At the r2SCAN+rVV10//rev-vdW-DF2 level, the reaction N2H4* → NH2NH* + H* on Mo(110) precovered with 2.3 (Cp) per nm² (1.75 nm² cell) (remark: the same calculation in rev-vdW-DF2 missed its lab check on clean surfaces' barriers; the barrier may be too high, as the path starts above the reactants' lowest state; any barrier to entering the layer is left out) shows an apparent activation barrier, referenced to the gas-phase reactant of -0.77 eV.

At the rev-vdW-DF2 level, the reaction HCOOH* → HCO* + OH* on Ru(0001) precovered with 1.3 (EtCp) per nm² (periodic surface cell of 1.59 square nanometres) (remark: this method missed its lab check on clean surfaces' barriers; any barrier to entering the layer is left out) shows an apparent activation barrier, referenced to the gas-phase reactant of -0.57 eV.